Computed values

1. BiSbSeTe2 (space group R3m): PET-OMat-S+D3(BJ) (machine-learned potential) lowest optical phonon at the zone centre (negative if imaginary) 45.42 cm⁻¹
2. Mg4ZnO5 (space group Immm): GGA-PBEsol lowest optical phonon at the zone centre (negative if imaginary) 135.5 cm⁻¹, mean electronic relative permittivity 3.532, long-wavelength refractive index (mean over directions) 1.879
3. Sc2In2AlN5 (space group Imm2): SevenNet-0 (machine-learned potential) lowest optical phonon at the zone centre (negative if imaginary) -213.6 cm⁻¹
4. Cd4SSeTe2 (space group R3m): PET-OMat-S (machine-learned potential) lowest optical phonon at the zone centre (negative if imaginary) 24.74 cm⁻¹
5. NbMoN2 (space group P-6m2): PET-OMAD-S (machine-learned potential) lowest optical phonon at the zone centre (negative if imaginary) 177.1 cm⁻¹
6. GdYSb2 (space group R-3m): PET-OMat-S (machine-learned potential) lowest optical phonon at the zone centre (negative if imaginary) 95.98 cm⁻¹
7. Mg2SnSiN4 (space group I-4): MACE-MPA-0 (machine-learned potential) lowest optical phonon at the zone centre (negative if imaginary) 201.8 cm⁻¹
8. HfWO4 (space group Cmmm): MACE-MPA-0 (machine-learned potential) (remark: doubtful: it relaxed to a cell whose proportions differ from the given one's by over 8%) lowest optical phonon at the zone centre (negative if imaginary) -186.0 cm⁻¹
9. In5PAs4 (space group R3m): GGA-PBE lowest optical phonon at the zone centre (negative if imaginary) 31.19 cm⁻¹
10. TiNbGe2 (space group Cmmm): PET-OMAD-S (machine-learned potential) lowest optical phonon at the zone centre (negative if imaginary) -26.92 cm⁻¹
11. MgAu2Al (space group P63/mmc): GGA-PBE lowest optical phonon at the zone centre (negative if imaginary) 38.46 cm⁻¹
12. V2MnFe (space group P4/mmm): GGA-PBEsol lowest optical phonon at the zone centre (negative if imaginary) 179.2 cm⁻¹
13. In2Ga3P5 (space group R3m): PET-OMAD-S+D3(BJ) (machine-learned potential) lowest optical phonon at the zone centre (negative if imaginary) 40.03 cm⁻¹
14. SrAgCoAs2 (space group P4/nmm): PET-OMat-S (machine-learned potential) lowest optical phonon at the zone centre (negative if imaginary) 61.90 cm⁻¹
15. Cd3Zn2S2Se3 (space group Cm): Stillinger-Weber (force field) lowest optical phonon at the zone centre (negative if imaginary) 67.00 cm⁻¹
16. BaSrF4 (space group R-3m): PET-MAD-S 1.6 (machine-learned potential) lowest optical phonon at the zone centre (negative if imaginary) 81.22 cm⁻¹